## CaNi2F6 (space group C2/m)
DD-RSH-CAM results
largest spin moment on one atom: 1.864 μB
median energy of the optical transitions: 24.41 eV